Computed values

* ordered Mg0.5Zn0.5O (Pmmn): TASK calculated band gap 4.2 eV; vs observed: Mg0.5Zn0.5O (alloy): band gap = 4.5 eV (film)
* W3Nb (Pmm2): GAM ΔE_f 0.2 eV atom⁻¹